Simulation summary

When a Cl atom (bonded to Mo, and to 2 Co of the surface; one of 2 alike) of intact adsorbed MoOCl4 on clean Co(0001) surface (adsorption density 1.19 nm⁻²) is calculated with r2SCAN+rVV10 (remark: at best metastable, as a reacted form is lower), the length of the Cl–Mo bond is 2.50 Å, the shortest Cl(adsorbate)–Co(surface) bond length is 2.42 Å, the max. Cl-Co bond length (adsorbate-substrate) is 2.47 Å and the perpendicular height above the outermost heavy atom of the adsorbate-free substrate is 2.2 Å.

We ran r2SCAN+rVV10 on a Cl atom (bonded to Mo, and to Hf of the surface; accepting an H bond from O) of intact adsorbed MoO2Cl2 on hydroxyl-covered monoclinic HfO₂(001) with a bridging OH density of 7.6 × 10¹⁴ cm⁻² (adsorption density 0.95 nm⁻²) and found that its length of the Cl–Mo bond is 2.61 Å, its Cl–Hf(surf) bond length is 2.93 Å, its H-bond distance as acceptor, measured to the H on the donor O is 2.25 Å and its perpendicular height above the outermost heavy atom of the adsorbate-free substrate is 1.5 Å.